First-principles data

compound; space group; case; method; remark; result
tetragonal (P42/nmc) ZrO2 with Sc on 12.5% of the cation sites and compensating vacancies on 3.12% of the O sites; -; clamped to the polar phase's (111) plane at -2% biaxial strain, in its own lowest orientation, one quasi-random Zr28Sc4O62 cell; DFT-r2SCAN; not checked against measurements; "shortest edge of the pseudocubic cell 5.086 Å; middle edge of the pseudocubic cell 5.098 Å; longest edge of the pseudocubic cell 5.179 Å"
normal spinel magnesium aluminate; -; Pt on the Mg site (PtMg), growth conditions chosen to minimise the dopant's formation energy, chemical potentials of 0 eV (Pt) and -5.14 eV (Mg) referenced to the elements; r2SCAN with HSE06 band edges; "the defect may not keep this charge in a larger cell; an unsure finite-size correction; not checked against measurements"; formation energy with Fermi level at valence band top (charge +4) -1.20 eV
transition state 3 for aqueous-phase rupture of the Si–N bond by HF in a SiF3-NHSiH3 cluster representing silicon nitride; -; "1 further explicit water, etchant at 1 mol/L, associative path; at this point: Si-O forms"; ωB97M-V/SMD//B3LYP-D4; -; "Si-N Wiberg bond order (bond to the leaving group) 0.47; intrinsic atomic orbital charge on the central Si 2.06 e; intrinsic atomic orbital charge on the leaving N -0.95 e; Si-O Wiberg bond order (forming bond) 0.04"
Ga–As bond cleavage in Ga(OH)2(H2O)-AsH2 (a cluster model of GaAs) by H2SO4 in aqueous solution; -; microsolvated by 3 additional H2O, c(preassociated etchant) = 1 mol/L, entering ligand first adds to the metal center; LC-ωPBE-D3(BJ)/SMD//B3LYP-D4; "this method missed its lab check; includes the metal's uptake of water; the metal may hold too few waters"; Gibbs energy of the product complex relative to the separated reactants (25 °C) -48.0 kJ/mol
a-SiO2 (4.1 OH/nm²); -; "etch step (*O)SiF3 + HCl(g) + NH3(g) → *OH + NH3(g) + SiClF3(g) (HCl breaking the last Si-O back bond, with NH3 as the proton's relay; once the site has reacted with 2 HF), scission of the 1.60 Å bond at the Si with starting bonds Si-F 1.56, 1.57, 1.57 Å and Si-O 1.60 Å, in-plane cell area 1.45 nm²"; HSE06-D3(BJ)//r2SCAN+rVV10; "not checked against measurements; one patch of a glass that a learned potential made; one site of one small amorphous model; the product is barely a minimum; the surface is metastable, as it has a lower form"; "reaction energy (from the separated reactants to the adsorbed products, before desorption) -0.42 eV; desorption energy of both gaseous products 0.74 eV"
cubic zinc-blende GaN with 12.5% of the cations substituted by Zn and 4.17% by W; -; stress-free, Ga40Zn6W2N48 SQS supercell, one configuration; DFT-r2SCAN; not checked against measurements; energy relative to the wurtzite phase 4.8 meV per formula unit
amorphous Ga-Zn oxide (Ga:Zn = 1:1); -; "Ga atom (bonded to 5 O; 3.49 Å from the defect) at interstitial H (charge -1; as H on metal; nearest metals Zn at 1.6 Å, Zn at 2.2 Å, Zn at 2.4 Å, Zn at 2.8 Å and Ga at 2.8 Å)"; DFT-r2SCAN; "not checked against measurements; a learned potential made the glass; usually not the lowest form at this charge; includes a lasting rearrangement of the glass; without the cell's charged background, about 0.2 eV higher per unit of positive charge; with the core hole its sign may differ"; "initial-state Ga 1s binding-energy shift (relative to its element's mean in the defect-free film) 0.18 eV; initial-state Ga 1s binding-energy shift (relative to the same atom without the defect) 0.08 eV"
Sc2O3 glass; -; reaction Sc-O + HF → Sc-F + H-O of one molecule with one Sc-O bond, at one 2.18 Å bond picked for a low transition state, with the attacked Sc bonded to 7 O, and the leaving O to 4 Sc at angles of 98°, 104° and 143° to the bond, in the product; r2SCAN+rVV10; "a learned potential made the glass; other bonds change too; the molecule falls apart with no barrier; the attacked bond doesn't fully break"; "Bader charge of the attacked Sc 2.10 e; Bader charge of the leaving O -1.39 e; Bader charge of the molecule's F -0.83 e; Bader charge of the transferred H 0.62 e"
the reaction SiH2CH3* → CH3* + SiH2* on Mo/Si-terminated tetragonal MoSi2(110); -; -; RPBE//rev-vdW-DF2; -; activation barrier from the adsorbed reactant 1.23 eV
boron nitride(111) surface; F-43m; B termination, N site 0.36 Å deeper than the outermost atom, 18.8 Å slab with N-terminated back face, cleaved at a 1.56 Å interplanar gap, geometry optimized with 1×1 periodicity; DFT-r2SCAN; "may depend on the slab's thickness; the slab has begun to turn into another phase"; "outward displacement from the bulk site 0.07 Å; lateral displacement from the bulk site 0.00 Å; Bader charge -2.31 e; shortest N-B distance 1.517 Å; atomic magnetic moment 0.03 μB"
β-Si3N4(0001) surface terminated with 6.0 NH2 and 6.0 NH per nm²; -; band of the N-H stretch of weakly hydrogen-bonded NH bonded to two Si (one mode per cell) at the reacting site after the step N-H* + MoCl5 → N-MoCl4* + HCl, simulation cell of 1.5 nm²; rev-vdW-DF2; "other bonds also changed, which the equation doesn't show; the product may have lower forms"; mean length of the stretching bonds 1.026 Å
tetragonal strontium titanate; I4/mcm; Ru on the Ti site (RuTi), charge -1, spin 1/2, about C4h symmetry; DFT-HSE06; some of the distortion may be the host's own; "net spin on all the O atoms 0.21 electrons; net spin on all the Ru atoms 0.80 electrons; net spin on all the Sr atoms 0.00 electrons; net spin on all the Ti atoms -0.01 electrons"